DFT results

We ran LDA on ordered PtGe₀.₅Si₀.₅ (space group Fm3̄m) and found that its volume is 14.5 Å³/atom.